Calculated properties

At the r²SCAN+rVV10 level, the reaction NH3(g) → NH2* + H* (dissociative adsorption; NH2 goes to the Ga atom and H to the N atom) at two bonded surface atoms (bare Ga and bare N) on clean (10-10) surface of GaN strained in-plane by −3.0% (1.24 nm² cell) shows a d(N–Ga) at the TS (bond formed) of 1.97 angstrom, a d(H–N) at the TS (bond formed) of 1.39 angstrom, a TS bond length of the N–H bond that is cleaved of 1.28 angstrom and a lower bound on ν‡ (imaginary mode, absolute value) of 1403 cm^-1.